Computed values

Fe2CeBa2O6 (space group R-3m) / r2SCAN+U shifted to the HSE06 gap / calculated absorption onset energy minus bandgap: 0.41 eV / photon energy hν at the 10 per micron onset of direct absorption: 3.02 eV / α at 589 nm (direct transitions only): 0.00 per μm / ideal solar cell efficiency for a 0.5 μm thick absorber with direct absorption only: 6.6 %
AlYTe3 (space group Ama2) / r2SCAN+rVV10 shifted to the HSE06 gap / calculated absorption onset energy minus bandgap: 0.45 eV / photon energy hν at the 10 per micron onset of direct absorption: 2.56 eV / α at 589 nm (direct transitions only): 1.3 per μm / ideal solar cell efficiency for a 0.5 μm thick absorber with direct absorption only: 17.2 %
PaAcSr2Sb4 (space group P2/m) / r2SCAN+rVV10 shifted to the HSE06 gap / calculated absorption onset energy minus bandgap: 0.16 eV / photon energy hν at the 10 per micron onset of direct absorption: 1.13 eV / α at 589 nm (direct transitions only): 36 per μm / ideal solar cell efficiency for a 0.5 μm thick absorber with direct absorption only: 12.7 %
ErPaV2O8 (space group I-4) / r2SCAN shifted to the HSE06 gap (remark: 4f levels left out) / calculated absorption onset energy minus bandgap: 0.16 eV / photon energy hν at the 10 per micron onset of direct absorption: 2.43 eV / α at 589 nm (direct transitions only): 0.00 per μm / ideal solar cell efficiency for a 0.5 μm thick absorber with direct absorption only: 13.9 %
Th2La2S7 (space group Imm2) / r2SCAN shifted to the HSE06 gap / calculated absorption onset energy minus bandgap: 1.20 eV / photon energy hν at the 10 per micron onset of direct absorption: 3.26 eV / α at 589 nm (direct transitions only): 0.35 per μm / ideal solar cell efficiency for a 0.5 μm thick absorber with direct absorption only: 8.7 %
RhPbNa2F8 (space group P2/m) / r2SCAN shifted to the HSE06 gap / calculated absorption onset energy minus bandgap: 0.07 eV / photon energy hν at the 10 per micron onset of direct absorption: 4.44 eV / α at 589 nm (direct transitions only): 1.5 per μm / ideal solar cell efficiency for a 0.5 μm thick absorber with direct absorption only: 16.7 %
Cd2Ag3Cl8 (space group C2/m) / r2SCAN+rVV10 shifted to the HSE06 gap / calculated absorption onset energy minus bandgap: 0.04 eV / photon energy hν at the 10 per micron onset of direct absorption: 0.72 eV / α at 589 nm (direct transitions only): 8.4 per μm / ideal solar cell efficiency for a 0.5 μm thick absorber with direct absorption only: 19.9 %
Mn12O7F17 (space group P1) / r2SCAN+U shifted to the HSE06 gap / calculated absorption onset energy minus bandgap: 0.14 eV / photon energy hν at the 10 per micron onset of direct absorption: 1.76 eV / ideal solar cell efficiency for a 0.5 μm thick absorber with direct absorption only: 26.3 %
Zr2Ni2InBi (space group I-42d) / r2SCAN shifted to the HSE06 gap with spin–orbit coupling / calculated absorption onset energy minus bandgap: 0.21 eV / photon energy hν at the 10 per micron onset of direct absorption: 1.21 eV / α at 589 nm (direct transitions only): 46 per μm / ideal solar cell efficiency for a 0.5 μm thick absorber with direct absorption only: 12.7 %
BaMn2TiSi2O10 (space group P21/m) / r2SCAN+U shifted to the HSE06 gap / calculated absorption onset energy minus bandgap: 0.34 eV / photon energy hν at the 10 per micron onset of direct absorption: 2.40 eV / α at 589 nm (direct transitions only): 2.7 per μm / ideal solar cell efficiency for a 0.5 μm thick absorber with direct absorption only: 17.9 %
CuLiGeF6 (space group P-31c) / r2SCAN shifted to the HSE06 gap / calculated absorption onset energy minus bandgap: 0.24 eV / photon energy hν at the 10 per micron onset of direct absorption: 4.41 eV / α at 589 nm (direct transitions only): 0.00 per μm / ideal solar cell efficiency for a 0.5 μm thick absorber with direct absorption only: 6.5 %
InTl4K3Br8 (space group R-3m) / r2SCAN shifted to the HSE06 gap with spin–orbit coupling / calculated absorption onset energy minus bandgap: 0.12 eV / photon energy hν at the 10 per micron onset of direct absorption: 3.34 eV / α at 589 nm (direct transitions only): 0.00 per μm / ideal solar cell efficiency for a 0.5 μm thick absorber with direct absorption only: 12.5 %